Computed values

Within PET-OMat-S (machine-learned potential), Ta2MoHg in Fm-3m (at 4 GPa) (remark: without LO-TO splitting) is found to have a highest optical phonon frequency at Γ of 185 cm^-1. Pb2ZrTiO6 in Amm2 was studied in SevenNet-l3i5 (machine-learned potential) (remark: without LO-TO splitting), where its highest optical phonon frequency at Γ equals 680 cm^-1. Within PET-OMat-S (machine-learned potential), La3Sn in Pm-3m (remark: without LO-TO splitting) is found to have a highest optical phonon frequency at Γ of 98 cm^-1. Within SevenNet-l3i5 (machine-learned potential), Pb2NbSnO6 in P4/mmm (remark: without LO-TO splitting) is found to have a highest optical phonon frequency at Γ of 599 cm^-1.